DFT results

Formula  System  Functional  Remark  Eth (thermochemical, 0 K) [eV]
gas-phase electron–RhFCl collision process yielding the RhCl⁺ fragment ion, a neutral F atom and 2 free electrons  -  B2GP-PLYP-D3(BJ)//ωB97X-D3(BJ)  not checked against measurements  12.94
fragmentation of gaseous Ru(PF3)3 into Ru(PF3)2 and PF3⁻ upon electron capture  -  ωB97M-V//ωB97X-D3(BJ)  not checked against measurements; a ground state's spin is unsure  1.91
gas-phase ion-pair formation e⁻ + CF3OCF=CF2 → CF2CFO⁻ + CF3⁺ + e⁻  parent molecule: perfluoro(methyl vinyl ether)  ωB97M-V//ωB97X-D3(BJ)  not checked against measurements  9.29
dissociative electron capture by gaseous InI2 to give InI + I⁻  -  B2GP-PLYP-D3(BJ)//ωB97X-D3(BJ)  not checked against measurements  -1.92
gas-phase ion-pair process e⁻ + ZrCl(NH2)2 → ZrCl(NH2)⁺ + NH2⁻ + e⁻  -  B2GP-PLYP-D3(BJ)//ωB97X-D3(BJ)  not checked against measurements  10.48
the gas-phase dissociative electron attachment e⁻ + MoCp2(NH2)2 → MoCp(NH2)2⁻ + Cp  -  PBE0-D3(BJ)//ωB97X-D3(BJ)  not checked against measurements; a ground state's spin is unsure  1.94
ionizing electron–molecule collision e + Cu(PF3) → PF3 + Cu⁺ + 2e in the gas phase  -  ωB97M-V//ωB97X-D3(BJ)  not checked against measurements  7.95
gas-phase electron-impact dissociative ionization SiH3(OCH2CF3) + e⁻ → SiH2(OCH2CF3)⁺ (rearranged) + H + 2e⁻  -  B2GP-PLYP-D3(BJ)//ωB97X-D3(BJ)  not checked against measurements  10.28
dissociative ionization of gaseous RhF5 into RhF4 + F⁺ + 2 e⁻ by electron impact  -  CCSD(T)//ωB97X-D3(BJ)  not checked against measurements  18.75
gas-phase dissociative electron attachment e⁻ + Zn(Me-amd) → Zn + Me-amd⁻  Me-amd: N,N'-dimethylacetamidinato  B2GP-PLYP-D3(BJ)//ωB97X-D3(BJ)  not checked against measurements  -0.47
the gas-phase ion-pair formation e⁻ + Ti(NH2)2(NMe2) → Ti(NH2)2⁺ + NMe2⁻ + e⁻  -  ωB97M-V//ωB97X-D3(BJ)  not checked against measurements  9.40
dissociative electron ionization of gaseous Ag(allyl) to the allyl cation, a neutral silver atom and 2 electrons  -  B2GP-PLYP-D3(BJ)//ωB97X-D3(BJ)  not checked against measurements  9.27